{"formula": "Al-decorated Σ17 [001](530) symmetric tilt GB of bcc-Mo", "case": "substituting for Mo, 3.46 solute atoms per nm²", "xc": "PBEsol + Landauer transport", "remark": "the same calculation in r2SCAN missed its lab check on pure metals' clean boundaries; may not be converged", "segregation-induced change in GB specific resistance [fΩ m²]": 0.253, "RA [fΩ m²]": 1.06, "mean probability of electron backscattering at the interface [%]": 56.8, "specific Landauer conductance (per unit area) [×10¹⁵ S/m²]": 0.5342}
{"formula": "Si at the Σ3 (111)[1-10] STGB in bcc W", "case": "interstitial, 1.44 solute atoms per nm²", "xc": "PBEsol + SOC + Landauer transport", "remark": "the same calculation in r2SCAN missed its lab check on pure metals' clean boundaries; the functionals differ widely on the added resistance; may not be converged", "segregation-induced change in GB specific resistance [fΩ m²]": -0.13, "RA [fΩ m²]": 1.31, "mean probability of electron backscattering at the interface [%]": 50.9, "specific Landauer conductance (per unit area) [×10¹⁵ S/m²]": 0.3881}
{"formula": "S at a (10-13)[1-210] STGB in hcp Ru", "case": "substituting for Ru, 1.5 solute atoms per nm²", "xc": "LAK + Landauer transport", "remark": "the same calculation in r2SCAN missed its lab check on pure metals' clean boundaries; may not be converged", "segregation-induced change in GB specific resistance [fΩ m²]": 0.081, "RA [fΩ m²]": 0.399, "mean probability of electron backscattering at the interface [%]": 41.5, "specific Landauer conductance (per unit area) [×10¹⁵ S/m²]": 1.038}
{"formula": "H at the Σ3(112)[1-10] symmetric tilt GB in fcc Al", "case": "interstitial, 2.56 solute atoms per nm²", "xc": "r2SCAN + Landauer transport", "remark": "this method missed its lab check on pure metals' clean boundaries; may not be converged", "segregation-induced change in GB specific resistance [fΩ m²]": 0.057, "RA [fΩ m²]": 0.396, "mean probability of electron backscattering at the interface [%]": 35.9, "specific Landauer conductance (per unit area) [×10¹⁵ S/m²]": 0.9068}
{"formula": "Co_Si substitutional defect at the (101) twin boundary of MnP-type NiSi", "case": "0.99 solute atoms per nm²", "xc": "r2SCAN + Landauer transport", "remark": "this method missed its lab check on pure metals' clean boundaries; a lower structure may exist; what a magnetic solute adds depends strongly on the functional; may not be converged", "segregation-induced change in GB specific resistance [fΩ m²]": 0.66, "RA [fΩ m²]": 2.34, "mean probability of electron backscattering at the interface [%]": 59.3, "specific Landauer conductance (per unit area) [×10¹⁵ S/m²]": 0.2537}
{"formula": "Mg impurity in a Σ5(001) twist boundary of FCC Rh", "case": "substituting for Rh, 2.77 solute atoms per nm²", "xc": "PBEsol + Landauer transport", "remark": "the same calculation in r2SCAN missed its lab check on pure metals' clean boundaries; may not be converged", "segregation-induced change in GB specific resistance [fΩ m²]": 0.128, "RA [fΩ m²]": 0.549, "mean probability of electron backscattering at the interface [%]": 56.5, "specific Landauer conductance (per unit area) [×10¹⁵ S/m²]": 1.028}
{"formula": "Ru_Al at the Σ11 (113)[1-10] STGB in L1₂ Al3Sc", "case": "0.9 solute atoms per nm²", "xc": "LAK + Landauer transport", "remark": "the same calculation in r2SCAN missed its lab check on pure metals' clean boundaries; the solute hardly binds there; the solute's site lies off the boundary plane; may not be converged", "segregation-induced change in GB specific resistance [fΩ m²]": -0.040, "RA [fΩ m²]": 1.74, "mean probability of electron backscattering at the interface [%]": 49.8, "specific Landauer conductance (per unit area) [×10¹⁵ S/m²]": 0.2868}
{"formula": "Ni substituting for Ti at the (131) twin boundary in C54 TiSi2", "case": "1.37 solute atoms per nm², with a the shortest axis and c the longest", "xc": "LAK + Landauer transport", "remark": "the same calculation in r2SCAN missed its lab check on pure metals' clean boundaries; may not be converged", "segregation-induced change in GB specific resistance [fΩ m²]": 0.17, "RA [fΩ m²]": 2.08, "mean probability of electron backscattering at the interface [%]": 56.7, "specific Landauer conductance (per unit area) [×10¹⁵ S/m²]": 0.2722}
{"formula": "Ag at the Σ3(112)[1-10] symmetric tilt GB in fcc Ir", "case": "substituting for Ir, 2.76 solute atoms per nm²", "xc": "r2SCAN + Landauer transport", "remark": "this method missed its lab check on pure metals' clean boundaries; may not be converged", "segregation-induced change in GB specific resistance [fΩ m²]": 0.079, "RA [fΩ m²]": 0.654, "mean probability of electron backscattering at the interface [%]": 56.7, "specific Landauer conductance (per unit area) [×10¹⁵ S/m²]": 0.8665}
{"formula": "P impurity at the Σ19 (331)/[1-10] symmetric tilt boundary of fcc Cu", "case": "substituting for Cu, 0.9 solute atoms per nm²", "xc": "r2SCAN + Landauer transport", "remark": "this method missed its lab check on pure metals' clean boundaries; may not be converged", "segregation-induced change in GB specific resistance [fΩ m²]": 0.044, "RA [fΩ m²]": 0.298, "mean probability of electron backscattering at the interface [%]": 25.6, "specific Landauer conductance (per unit area) [×10¹⁵ S/m²]": 0.8593}
{"formula": "Σ7(321)[-111] symmetric tilt GB of CsCl-type RuAl with P replacing Al", "case": "1.0 solute atoms per nm²", "xc": "r2SCAN + Landauer transport", "remark": "this method missed its lab check on pure metals' clean boundaries; may not be converged", "segregation-induced change in GB specific resistance [fΩ m²]": -0.070, "RA [fΩ m²]": 1.05, "mean probability of electron backscattering at the interface [%]": 58.9, "specific Landauer conductance (per unit area) [×10¹⁵ S/m²]": 0.5619}
{"formula": "Ti substituting for Ni at the Σ7 (321)[-111] symmetric tilt grain boundary in CsCl-type NiAl", "case": "3.26 solute atoms per nm²", "xc": "r2SCAN + Landauer transport", "remark": "this method missed its lab check on pure metals' clean boundaries; may not be converged", "segregation-induced change in GB specific resistance [fΩ m²]": 0.322, "RA [fΩ m²]": 1.06, "mean probability of electron backscattering at the interface [%]": 52.6, "specific Landauer conductance (per unit area) [×10¹⁵ S/m²]": 0.4959}